{"formula": "argutite (germanium oxide)", "case": "sulfur substitutional on oxygen (SO), zero net charge", "xc": "r2SCAN", "S–Ge distance to the 3 nearest Ge neighbors [Å]": 2.13, "k_stretch(S–Ge) for the 3 nearest Ge atoms [eV/Å²]": 16.8}